Calculated properties

According to r²SCAN, orthorhombic RbOH [Pnma, #62] has a cell volume per atom of 16.8 A^3/atom.